tetragonal La3FeIn (P4mm, no. 99) / HSE06 / formation enthalpy: 0.0 eV per atom